Cu₂GeTe₃ in #44, (010) facet, 18.8 Å film | HSE | vacuum work function 4.8 eV